Simulation summary

We ran r2SCAN+rVV10 on an O vacancy near the o-HfO₂(100)/a-SiO₂ interface (5.8 Å into the orthorhombic HfO2 from interface 1, total charge 0, reaction: among the atoms of the O vacancy + H2, a step that breaks Hf-H and forms Hf-H and Hf-H) (remark: one path at one site in one model; a more direct path may be much lower; a doubtful saddle; no saddle lies above both ends; not checked against measurements) and found that its energy of the transition state with respect to the neutral site plus free H₂ is -0.56 eV. We ran HSE06 on an O vacancy near the interface of amorphous Y2O3 on amorphous SiO2 (1.3 Å into the amorphous Y2O3 from interface 1, total charge 0, reaction: among the atoms of the O vacancy + H2, a step that breaks Y-O, Y-H, Y-O and Y-H and forms Y-H, Y-O, Y-H and Y-H) (remark: one path at one site in one model; a more direct path may be much lower; an end point may not be fully relaxed; more than one step, with one saddle converged; not checked against measurements) and found that its energy of the transition state with respect to the neutral site plus free H₂ is -0.47 eV. When a vacant O site near the interface of La-doped HfO₂/SiO₂ on Si(001) (4.8 Å into the amorphous HfO2 from interface 2, the first interface of SiO2 with HfO2, total charge 0, reaction: the O vacancy + H2 → 2 H on its cations) is calculated with HSE06 (remark: one path at one site in one model; not checked against measurements), the energy of the transition state with respect to the neutral site plus free H₂ is 0.33 eV and the relative energy of the final state (zero: separated neutral site and H₂ gas molecule) is -2.04 eV. We ran HISS on a regular Hf-O bond near the interface of HfO₂-covered GaN(0001) (1.4 Å into the amorphous HfO2 from interface 1, the Ga face, (0001), of GaN against HfO2, total charge 0, reaction: among the atoms of Hf-O + H2, a step that breaks H-H and forms O-H, Hf-H and Hf-H) (remark: one path at one site in one model; a more direct path may be much lower; not checked against measurements) and found that its energy of the transition state with respect to the neutral site plus free H₂ is 2.26 eV. When a regular Si-O bond near the interface of Si4O5N2 on Si(001) (1.4 Å into the amorphous Si4O5N2 from interface 1, total charge 0, reaction: among the atoms of Si-O + H2, a step that breaks H-H and forms Si-H and O-H) is calculated with r2SCAN (remark: one path at one site in one model; a more direct path may be much lower; not checked against measurements), the energy of the transition state with respect to the neutral site plus free H₂ is 2.74 eV. We ran r2SCAN on missing O atom near the interface of amorphous La₂O₃ with amorphous HfO₂ (0.5 Å into the amorphous La2O3 from interface 1, total charge 0, reaction: the O vacancy + H2 → 2 H on its cations) (remark: one path at one site in one model; the H2 is bound to the site; a doubtful saddle; no saddle lies above both ends; not checked against measurements) and found that its energy of the transition state with respect to the neutral site plus free H₂ is 0.27 eV. We ran HISS on a regular Si-O bond near the interface of SiO2 on relaxed Si0.25Ge0.75(001) (2.1 Å into the amorphous SiO2 from interface 1, total charge 0, reaction: among the atoms of Si-O + H2, a step that breaks Si-O and H-H and forms Si-H and O-H) (remark: one path at one site in one model; a more direct path may be much lower; not checked against measurements) and found that its energy of the transition state with respect to the neutral site plus free H₂ is 3.24 eV.